formula	space group	system	functional	remark	result
tetragonal SrIrNiB<sub>2</sub>	I-4m2	-	AM05	doubtful: it includes the strain energy of another functional's geometry	formation energy -0.4 eV per atom
trigonal Zr<sub>3</sub>SSe<sub>5</sub>	P3m1	+2% biaxial strain in the (0001) plane, other dimensions held	DSH	-	computed band gap 1.3 eV